Q: What does r2SCAN meta-GGA give for an O atom (bonded to 3 Ga; 3.94 Å from the defect) at an O vacancy (charge 0; the missing O was bonded to 2 Ga and 1 Zn; nearest metals Ga at 1.1 Å, Zn at 2.1 Å, Ga at 2.8 Å, Ga at 3.0 Å and Ga at 3.2 Å) in amorphous InGaZnO₄ (a-InGaZnO₄) (remark: such values missed their lab check; a learned potential made the glass)?
A: The ¹⁷O quadrupolar coupling constant C_Q is 6.29 MHz and the η_Q is 0.24.

Task: estimate the r2SCAN meta-GGA result for an O atom (bonded to 1 In and 2 Ga; 2.79 Å from the defect) at interstitial H (charge -1; as a hydroxyl; nearest metals Ga at 2.3 Å, In at 2.5 Å, Ga at 2.6 Å, In at 2.8 Å and Ga at 2.9 Å) in a-InGaZnO (In:Ga:Zn = 1:2:1) (remark: such values missed their lab check; a learned potential made the glass; it may ionize in a larger cell; metals trap two of the electrons, and in HSE06 such forms are almost never as stable as charge +1; includes a lasting rearrangement of the glass).
Answer: ¹⁷O quadrupolar coupling constant C_Q 5.68 MHz and η_Q 0.26

Q: What does r2SCAN meta-GGA give for an O atom (bonded to 3 In and 1 Ga at 1.92 to 2.28 Å) in a-InGaZnO (In:Ga:Zn = 2:1:1) (defect-free, melt-quenched sample 2) (remark: such values missed their lab check; a learned potential made the glass)?
A: The ¹⁷O quadrupolar coupling constant C_Q is -1.65 MHz and the η_Q is 0.52.

Q: What does LAK on r2SCAN geometries give for an O atom (bonded to 2 In and 2 Zn; 2.78 Å from the defect) at an O vacancy holding two H (charge 0; as two H on metals; the missing O was bonded to 2 In and 1 Zn; nearest metals Zn at 1.9 Å, In at 2.0 Å, In at 2.1 Å, In at 3.1 Å and In at 3.4 Å) in amorphous In-Zn oxide (In:Zn = 1:1) (remark: such values missed their lab check; a learned potential made the glass; includes a lasting rearrangement of the glass)?
A: The ¹⁷O quadrupolar coupling constant C_Q is 2.01 MHz.

Task: estimate the r2SCAN with semicore states result for an O atom (bonded to 3 In at 1.99 to 2.17 Å) in amorphous In-Ga oxide (In:Ga = 3:1) (defect-free, quenched sample 4) (remark: such values missed their lab check; a learned potential made the glass).
Answer: ¹⁷O quadrupolar coupling constant C_Q 5.51 MHz

Q: What does LAK on r2SCAN geometries give for an O atom (bonded to 2 In and 2 Ga; 3.05 Å from the defect) at interstitial H (charge -1; as a hydroxyl; nearest metals Zn at 2.3 Å, Ga at 2.4 Å, Ga at 2.4 Å, In at 2.8 Å and In at 2.9 Å) in amorphous In-Ga-Zn oxide (In:Ga:Zn = 2:2:1) (remark: such values missed their lab check; a learned potential made the glass; it may ionize in a larger cell; metals trap two of the electrons, and in HSE06 such forms are almost never as stable as charge +1)?
A: The ¹⁷O quadrupolar coupling constant C_Q is 2.84 MHz.

Q: What does r2SCAN meta-GGA give for an O atom (bonded to 2 In and 1 Zn; 3.90 Å from the defect) at an O vacancy holding two H (charge 0; as two H on metals; the missing O was bonded to 3 In; nearest metals In at 2.0 Å, In at 2.1 Å, In at 2.3 Å, In at 2.8 Å and In at 3.3 Å) in amorphous In-Zn oxide (In:Zn = 5:1) (remark: such values missed their lab check; a learned potential made the glass)?
A: The ¹⁷O quadrupolar coupling constant C_Q is -4.87 MHz and the η_Q is 0.65.

Task: estimate the LAK on r2SCAN geometries result for an O atom (bonded to 2 In and 1 Ga; 2.80 Å from the defect) at interstitial H (charge -1; as H on metal; nearest metals In at 1.9 Å, In at 2.3 Å, In at 2.9 Å, Ga at 3.1 Å and Ga at 3.4 Å) in a-InGaZnO (In:Ga:Zn = 10:1:1) (remark: such values missed their lab check; a learned potential made the glass; usually not the lowest form at this charge).
Answer: ¹⁷O quadrupolar coupling constant C_Q 3.73 MHz

Task: estimate the LAK on r2SCAN geometries result for an O atom (bonded to 3 In and 1 Zn; 3.46 Å from the defect) at an O vacancy holding one H (charge +1; as H on metal; the missing O was bonded to 4 In; nearest metals In at 2.0 Å, In at 2.3 Å, In at 2.4 Å, In at 2.4 Å and In at 3.4 Å) in a-InGaZnO (In:Ga:Zn = 3:1:2) (remark: such values missed their lab check; a learned potential made the glass; the structure isn't a minimum in HSE06; includes a lasting rearrangement of the glass).
Answer: ¹⁷O quadrupolar coupling constant C_Q -1.13 MHz